{"compound": "amorphous In-Zn oxide (In:Zn = 5:1)", "system": "Zn atom (bonded to 5 O; 2.78 Å from the defect) at interstitial H (charge +1; as a hydroxyl; nearest metals In at 2.4 Å, In at 2.6 Å, Zn at 2.8 Å, In at 2.8 Å and In at 2.8 Å)", "method": "r2SCAN", "remark": "not checked against measurements; a learned potential made the glass; without the cell's charged background, about 0.2 eV higher per unit of positive charge; with the core hole its sign may differ", "initial-state contribution to the Zn 1s binding energy shift from the average over Zn atoms in the defect-free film [eV]": 0.49, "Zn 1s binding energy shift in the initial-state approximation, relative to the same atom without the defect [eV]": 0.19}
{"compound": "amorphous InZnO_x (In/Zn = 1/5)", "system": "Zn atom (bonded to 4 O; 3.78 Å from the defect) at an O vacancy (charge 0; the missing O was bonded to 2 In and 2 Zn; nearest metals In at 1.7 Å, Zn at 1.9 Å, Zn at 2.1 Å, In at 2.9 Å and Zn at 3.2 Å)", "method": "r2SCAN", "remark": "not checked against measurements; a learned potential made the glass; it may ionize in a larger cell; with the core hole its sign may differ", "initial-state contribution to the Zn 1s binding energy shift from the average over Zn atoms in the defect-free film [eV]": 0.07, "Zn 1s binding energy shift in the initial-state approximation, relative to the same atom without the defect [eV]": -0.11}
{"compound": "a-In–Ga–Zn–O with cation ratio In:Ga:Zn = 1:1:2", "system": "Zn atom (bonded to 4 O; 3.89 Å from the defect) at an O vacancy (charge 0; the missing O was bonded to 2 Ga and 1 Zn; nearest metals Ga at 1.5 Å, Ga at 1.7 Å, Zn at 2.0 Å, Zn at 3.5 Å and Ga at 3.6 Å)", "method": "r2SCAN", "remark": "not checked against measurements; a learned potential made the glass; with the core hole its sign may differ", "initial-state contribution to the Zn 1s binding energy shift from the average over Zn atoms in the defect-free film [eV]": -0.46, "Zn 1s binding energy shift in the initial-state approximation, relative to the same atom without the defect [eV]": 0.10}
{"compound": "amorphous InZnO_x (In/Zn = 1/2)", "system": "Zn atom (bonded to 4 O and 1 H; to 4 O without the defect; 1.87 Å from the defect) at interstitial H (charge -1; as H on metal; nearest metals In at 1.8 Å, Zn at 1.9 Å, Zn at 2.1 Å, In at 2.9 Å and In at 2.9 Å)", "method": "r2SCAN", "remark": "not checked against measurements; a learned potential made the glass; usually not the lowest form at this charge; without the cell's charged background, about 0.2 eV higher per unit of positive charge; with the core hole its sign may differ", "initial-state contribution to the Zn 1s binding energy shift from the average over Zn atoms in the defect-free film [eV]": -0.10, "Zn 1s binding energy shift in the initial-state approximation, relative to the same atom without the defect [eV]": 0.01}
{"compound": "amorphous GaZnO_x (Ga/Zn = 1/5)", "system": "Zn atom (bonded to 4 O; 3.80 Å from the defect) at an O vacancy holding one H (charge +1; as H on metal; the missing O was bonded to 2 Ga and 1 Zn; nearest metals Ga at 1.9 Å, Ga at 2.0 Å, Zn at 2.6 Å, Zn at 3.0 Å and Zn at 3.4 Å)", "method": "r2SCAN", "remark": "not checked against measurements; a learned potential made the glass; without the cell's charged background, about 0.2 eV higher per unit of positive charge; with the core hole its sign may differ", "initial-state contribution to the Zn 1s binding energy shift from the average over Zn atoms in the defect-free film [eV]": 0.27, "Zn 1s binding energy shift in the initial-state approximation, relative to the same atom without the defect [eV]": 0.09}
{"compound": "a-In–Ga–Zn–O with cation ratio In:Ga:Zn = 1:3:2", "system": "Zn atom (neighbours O at 1.95, 1.97, 1.98 and 2.13 Å; nearest metal Ga at 2.95 Å; 2.15 Å from the defect) at interstitial H (charge +1; as a hydroxyl; nearest metals Zn at 2.2 Å, Zn at 2.4 Å, In at 2.6 Å, Zn at 2.6 Å and Ga at 2.9 Å)", "method": "r2SCAN", "remark": "not checked against measurements; a learned potential made the glass; without the cell's charged background, about 0.2 eV higher per unit of positive charge; with the core hole its sign may differ", "initial-state contribution to the Zn 1s binding energy shift from the average over Zn atoms in the defect-free film [eV]": 0.34, "Zn 1s binding energy shift in the initial-state approximation, relative to the same atom without the defect [eV]": 0.40}
{"compound": "amorphous GaZnO_x (Ga/Zn = 1/1)", "system": "Zn atom (bonded to 4 O; 3.59 Å from the defect) at an O vacancy holding one H (charge +1; as H on metal; the missing O was bonded to 2 Ga and 1 Zn; nearest metals Ga at 1.8 Å, Zn at 2.0 Å, Ga at 3.1 Å, Ga at 3.5 Å and Zn at 3.6 Å)", "method": "r2SCAN", "remark": "not checked against measurements; a learned potential made the glass; without the cell's charged background, about 0.2 eV higher per unit of positive charge; with the core hole its sign may differ", "initial-state contribution to the Zn 1s binding energy shift from the average over Zn atoms in the defect-free film [eV]": 0.66, "Zn 1s binding energy shift in the initial-state approximation, relative to the same atom without the defect [eV]": 0.17}
{"compound": "low-density non-crystalline InGaZnO4 (mass density 5.24 g/cm³)", "system": "Zn atom (bonded to 5 O; to 4 O without the defect; 3.13 Å from the defect) at an O vacancy (charge 0; the missing O was bonded to 2 Ga and 1 Zn; nearest metals Ga at 1.3 Å, Ga at 1.5 Å, Zn at 3.1 Å, Ga at 3.9 Å and In at 3.9 Å)", "method": "r2SCAN", "remark": "not checked against measurements; a learned potential made the glass; with the core hole its sign may differ", "initial-state contribution to the Zn 1s binding energy shift from the average over Zn atoms in the defect-free film [eV]": 0.02, "Zn 1s binding energy shift in the initial-state approximation, relative to the same atom without the defect [eV]": 0.10}
{"compound": "a-In–Ga–Zn–O with cation ratio In:Ga:Zn = 1:3:6", "system": "Zn atom (bonded to 4 O; 2.61 Å from the defect) at interstitial H (charge +1; as a hydroxyl; nearest metals Zn at 2.4 Å, Zn at 2.4 Å, Zn at 2.5 Å, Ga at 2.6 Å and Zn at 2.6 Å)", "method": "r2SCAN", "remark": "not checked against measurements; a learned potential made the glass; without the cell's charged background, about 0.2 eV higher per unit of positive charge; with the core hole its sign may differ", "initial-state contribution to the Zn 1s binding energy shift from the average over Zn atoms in the defect-free film [eV]": -0.08, "Zn 1s binding energy shift in the initial-state approximation, relative to the same atom without the defect [eV]": -0.18}
{"compound": "amorphous GaZnO_x (Ga/Zn = 2/1)", "system": "Zn atom (bonded to 4 O; 3.89 Å from the defect) at interstitial H (charge -1; as H on metal; nearest metals Ga at 1.5 Å, Zn at 2.4 Å, Ga at 2.5 Å, Ga at 2.9 Å and Ga at 3.3 Å)", "method": "r2SCAN", "remark": "not checked against measurements; a learned potential made the glass; usually not the lowest form at this charge; without the cell's charged background, about 0.2 eV higher per unit of positive charge; with the core hole its sign may differ", "initial-state contribution to the Zn 1s binding energy shift from the average over Zn atoms in the defect-free film [eV]": 0.11, "Zn 1s binding energy shift in the initial-state approximation, relative to the same atom without the defect [eV]": 0.15}
{"compound": "a-In–Ga–Zn–O with cation ratio In:Ga:Zn = 2:1:1", "system": "Zn atom (bonded to 4 O; 3.30 Å from the defect) at interstitial H (charge +1; as a hydroxyl; nearest metals Zn at 2.6 Å, In at 2.7 Å, In at 3.0 Å, In at 3.0 Å and In at 3.0 Å)", "method": "r2SCAN", "remark": "not checked against measurements; a learned potential made the glass; includes a lasting rearrangement of the glass; without the cell's charged background, about 0.2 eV higher per unit of positive charge; with the core hole its sign may differ", "initial-state contribution to the Zn 1s binding energy shift from the average over Zn atoms in the defect-free film [eV]": -0.35, "Zn 1s binding energy shift in the initial-state approximation, relative to the same atom without the defect [eV]": -0.15}
{"compound": "amorphous InZnO_x (In/Zn = 1/3)", "system": "Zn atom (bonded to 3 O; to 4 O without the defect; 1.80 Å from the defect) at an O vacancy holding one H (charge -1; as H on metal; the missing O was bonded to 3 In and 1 Zn; nearest metals Zn at 1.8 Å, In at 1.9 Å, Zn at 2.0 Å, In at 2.8 Å and In at 3.7 Å)", "method": "r2SCAN", "remark": "not checked against measurements; a learned potential made the glass; it may ionize in a larger cell; metals trap two of the electrons, and in HSE06 such forms are almost never as stable as charge +1; includes a lasting rearrangement of the glass; without the cell's charged background, about 0.2 eV higher per unit of positive charge; with the core hole its sign may differ", "initial-state contribution to the Zn 1s binding energy shift from the average over Zn atoms in the defect-free film [eV]": 0.68, "Zn 1s binding energy shift in the initial-state approximation, relative to the same atom without the defect [eV]": 0.80}
{"compound": "a-In–Ga–Zn–O with cation ratio In:Ga:Zn = 5:1:6", "system": "Zn atom (bonded to 4 O; 2.60 Å from the defect) at interstitial H (charge -1; as a hydroxyl; nearest metals Zn at 2.5 Å, Zn at 2.6 Å, Ga at 2.6 Å, Zn at 2.7 Å and Zn at 3.0 Å)", "method": "r2SCAN", "remark": "not checked against measurements; a learned potential made the glass; it may ionize in a larger cell; metals trap two of the electrons, and in HSE06 such forms are almost never as stable as charge +1; includes a lasting rearrangement of the glass; without the cell's charged background, about 0.2 eV higher per unit of positive charge; with the core hole its sign may differ", "initial-state contribution to the Zn 1s binding energy shift from the average over Zn atoms in the defect-free film [eV]": -0.05, "Zn 1s binding energy shift in the initial-state approximation, relative to the same atom without the defect [eV]": -0.18}
{"compound": "a-In–Ga–Zn–O with cation ratio In:Ga:Zn = 4:1:1", "system": "Zn atom (bonded to 4 O; 3.85 Å from the defect) at interstitial H (charge -1; as H on metal; nearest metals In at 1.8 Å, Zn at 2.0 Å, In at 2.6 Å, Ga at 3.0 Å and Ga at 3.2 Å)", "method": "r2SCAN", "remark": "not checked against measurements; a learned potential made the glass; usually not the lowest form at this charge; without the cell's charged background, about 0.2 eV higher per unit of positive charge; with the core hole its sign may differ", "initial-state contribution to the Zn 1s binding energy shift from the average over Zn atoms in the defect-free film [eV]": 0.30, "Zn 1s binding energy shift in the initial-state approximation, relative to the same atom without the defect [eV]": -0.04}
{"compound": "amorphous InZnO_x (In/Zn = 1/1)", "system": "Zn atom (bonded to 4 O; 2.60 Å from the defect) at interstitial H (charge -1; as a hydroxyl; nearest metals Zn at 2.6 Å, Zn at 2.6 Å, In at 2.7 Å, In at 2.7 Å and Zn at 3.0 Å)", "method": "r2SCAN", "remark": "not checked against measurements; a learned potential made the glass; it may ionize in a larger cell; metals trap two of the electrons, and in HSE06 such forms are almost never as stable as charge +1; includes a lasting rearrangement of the glass; without the cell's charged background, about 0.2 eV higher per unit of positive charge; with the core hole its sign may differ", "initial-state contribution to the Zn 1s binding energy shift from the average over Zn atoms in the defect-free film [eV]": 0.14, "Zn 1s binding energy shift in the initial-state approximation, relative to the same atom without the defect [eV]": 0.17}
{"compound": "amorphous In-Ga-Zn oxide (In:Ga:Zn = 2:1:3)", "system": "Zn atom (neighbours O at 1.93, 1.96, 2.05 and 2.08 Å; nearest metal Zn at 2.94 Å), defect-free, quenched sample 7", "method": "r2SCAN", "remark": "not checked against measurements; a learned potential made the glass", "initial-state contribution to the Zn 1s binding energy shift from the average over Zn atoms in the defect-free film [eV]": 0.00}
{"compound": "amorphous GaZnO_x (Ga/Zn = 1/2)", "system": "Zn atom (bonded to 4 O; 3.77 Å from the defect) at an O vacancy with one H 4.0 Å away (charge -1; as H on metal; the missing O was bonded to 1 Ga and 2 Zn; the metals nearest to the vacant site are Zn at 1.4 Å, Zn at 1.7 Å, Ga at 2.1 Å, Ga at 3.1 Å and Zn at 3.2 Å)", "method": "r2SCAN", "remark": "not checked against measurements; a learned potential made the glass; metals trap two of the electrons, and in HSE06 such forms are almost never as stable as charge +1; without the cell's charged background, about 0.2 eV higher per unit of positive charge; with the core hole its sign may differ", "initial-state contribution to the Zn 1s binding energy shift from the average over Zn atoms in the defect-free film [eV]": 0.04, "Zn 1s binding energy shift in the initial-state approximation, relative to the same atom without the defect [eV]": 0.01}
{"compound": "amorphous In-Ga-Zn oxide (In:Ga:Zn = 1:4:1)", "system": "Zn atom (neighbours O at 1.94, 1.96, 2.01, 2.14 and 2.23 Å; nearest metal Ga at 2.75 Å), defect-free, quenched sample 6", "method": "r2SCAN", "remark": "not checked against measurements; a learned potential made the glass", "initial-state contribution to the Zn 1s binding energy shift from the average over Zn atoms in the defect-free film [eV]": -0.11}
{"compound": "amorphous InZnO_x (In/Zn = 2/1)", "system": "Zn atom (bonded to 4 O; 2.82 Å from the defect) at interstitial H (charge +1; as a hydroxyl; nearest metals In at 2.6 Å, In at 2.6 Å, In at 2.6 Å, In at 2.7 Å and Zn at 2.8 Å)", "method": "r2SCAN", "remark": "not checked against measurements; a learned potential made the glass; includes a lasting rearrangement of the glass; without the cell's charged background, about 0.2 eV higher per unit of positive charge; with the core hole its sign may differ", "initial-state contribution to the Zn 1s binding energy shift from the average over Zn atoms in the defect-free film [eV]": 0.15, "Zn 1s binding energy shift in the initial-state approximation, relative to the same atom without the defect [eV]": 0.28}
{"compound": "a-In–Ga–Zn–O with cation ratio In:Ga:Zn = 3:1:2", "system": "Zn atom (bonded to 4 O; 4.00 Å from the defect) at an O vacancy holding one H (charge -1; as H on metal; the missing O was bonded to 1 In, 1 Ga and 2 Zn; nearest metals Ga at 2.0 Å, Zn at 2.1 Å, Zn at 2.1 Å, In at 2.5 Å and Ga at 3.3 Å)", "method": "r2SCAN", "remark": "not checked against measurements; a learned potential made the glass; it may ionize in a larger cell; metals trap two of the electrons, and in HSE06 such forms are almost never as stable as charge +1; without the cell's charged background, about 0.2 eV higher per unit of positive charge; with the core hole its sign may differ", "initial-state contribution to the Zn 1s binding energy shift from the average over Zn atoms in the defect-free film [eV]": -0.16, "Zn 1s binding energy shift in the initial-state approximation, relative to the same atom without the defect [eV]": 0.04}
{"compound": "a-In–Ga–Zn–O with cation ratio In:Ga:Zn = 2:3:1", "system": "Zn atom (bonded to 4 O; 3.66 Å from the defect) at an O vacancy (charge +2; the missing O was bonded to 2 In and 1 Ga; nearest metals In at 1.7 Å, Ga at 2.1 Å, In at 2.5 Å, Ga at 2.8 Å and Zn at 3.0 Å)", "method": "r2SCAN", "remark": "not checked against measurements; a learned potential made the glass; includes a lasting rearrangement of the glass; without the cell's charged background, about 0.2 eV higher per unit of positive charge; with the core hole its sign may differ", "initial-state contribution to the Zn 1s binding energy shift from the average over Zn atoms in the defect-free film [eV]": -0.40, "Zn 1s binding energy shift in the initial-state approximation, relative to the same atom without the defect [eV]": -0.01}
{"compound": "a-In–Ga–Zn–O with cation ratio In:Ga:Zn = 1:1:4", "system": "Zn atom (bonded to 4 O; 3.73 Å from the defect) at interstitial H (charge -1; as a hydroxyl; nearest metals Zn at 2.3 Å, Zn at 2.5 Å, Zn at 2.5 Å, Zn at 2.6 Å and Ga at 2.9 Å)", "method": "r2SCAN", "remark": "not checked against measurements; a learned potential made the glass; it may ionize in a larger cell; metals trap two of the electrons, and in HSE06 such forms are almost never as stable as charge +1; includes a lasting rearrangement of the glass; without the cell's charged background, about 0.2 eV higher per unit of positive charge; with the core hole its sign may differ", "initial-state contribution to the Zn 1s binding energy shift from the average over Zn atoms in the defect-free film [eV]": -0.14, "Zn 1s binding energy shift in the initial-state approximation, relative to the same atom without the defect [eV]": -0.02}
{"compound": "amorphous Ga-Zn oxide (Ga:Zn = 5:1)", "system": "Zn atom (bonded to 5 O; 3.63 Å from the defect) at an O vacancy holding one H (charge +1; as H on metal; the missing O was bonded to 3 Ga; nearest metals Ga at 1.8 Å, Ga at 2.1 Å, Ga at 2.9 Å, Ga at 3.1 Å and Ga at 3.7 Å)", "method": "r2SCAN", "remark": "not checked against measurements; a learned potential made the glass; includes a lasting rearrangement of the glass; without the cell's charged background, about 0.2 eV higher per unit of positive charge; with the core hole its sign may differ", "initial-state contribution to the Zn 1s binding energy shift from the average over Zn atoms in the defect-free film [eV]": 0.13, "Zn 1s binding energy shift in the initial-state approximation, relative to the same atom without the defect [eV]": -0.05}
{"compound": "a-In–Ga–Zn–O with cation ratio In:Ga:Zn = 2:1:2", "system": "Zn atom (bonded to 4 O; 3.28 Å from the defect) at an O vacancy holding two H (charge +2; as one H on metal and a hydroxyl; the missing O was bonded to 2 In and 1 Zn; nearest metals In at 1.8 Å, Zn at 2.5 Å, Zn at 2.7 Å, In at 2.8 Å and Zn at 3.2 Å)", "method": "r2SCAN", "remark": "not checked against measurements; a learned potential made the glass; the structure isn't a minimum in HSE06; includes a lasting rearrangement of the glass; without the cell's charged background, about 0.2 eV higher per unit of positive charge; with the core hole its sign may differ", "initial-state contribution to the Zn 1s binding energy shift from the average over Zn atoms in the defect-free film [eV]": 0.02, "Zn 1s binding energy shift in the initial-state approximation, relative to the same atom without the defect [eV]": -0.04}